PBEsol ΔSCF on HSE06 geometries predicts that an N atom (bonded to 1 H at 1.01 Å and 2 Si at 1.71 to 1.75 Å; 5.1 Å from the defect's centre; 2.9 Å into the amorphous Si3N4 from the interface) at an N vacancy (charge 0; spin moment 1 μB; 5.8 Å into the amorphous Si3N4 from the interface) in a stack of SiO2/Si3N4 interface (remark: atoms' shifts narrowly missed their lab check; one small model of the interface; atoms move off their sites) has an initial-state part of the N 1s shift (relative to the mean line inside the amorphous Si3N4 without the defect) of 0.01 eV and a final-state (screening) part of the N 1s shift (relative to the mean line inside the amorphous Si3N4 without the defect) of 0.41 eV.